First-principles data

- VAl$_{2}$O$_{4}$ [No. 74]: PBE largest atomic moment 1.96 μB, magnetisation 0.50 T, lead of parallel spins over the best other order 4 meV per magnetic atom
- PdNiRb$_{2}$F$_{6}$ [No. 225]: r2SCAN+U density 5.10 g/cm³, energy above competing phases -6 meV/atom
- NbTcO4 [C2/m]: r²SCAN magnetic moment 0.00 μB per atom
- Ru$_{3}$MoNb$_{4}$ [No. 229]: PBE computed band gap 0.00 eV